[PBEsol ΔSCF on r2SCAN+rVV10 geometries] hydroxylated hexagonal La2O3(0001) (10.0 OH/nm²), Si atom (in Cl5Si2; bonded to 3 Cl and Si, and to O of the surface) of the adsorbed product of the step O-H* + Si2Cl6 → O-Si(SiCl3)Cl2* + HCl (SiCl3 = trichlorosilyl), surface concentration Γ = 0.83 nm⁻² (remark: not checked against measurements; one of several forms of this termination; the surface is metastable, as it has a lower form; the product may have lower forms; a little less sure, as it converged slowly): core-level Si 2p3/2 binding-energy shift (relative to Si bonded to 3 Cl and Si in gaseous Si2Cl6) = -3.11 eV
[HSE06 ΔSCF on r2SCAN+rVV10 geometries] clean Ge(100)-p(2×2) with buckled dimers, Si atom (bonded to 3 Cl and Si) of intact adsorbed Si2Cl6, surface concentration Γ = 0.78 nm⁻² (remark: not checked against measurements; at best metastable, as a reacted form is lower): core-level Si 2p3/2 binding-energy shift (relative to Si bonded to 3 Cl and Si in gaseous Si2Cl6) = -2.52 eV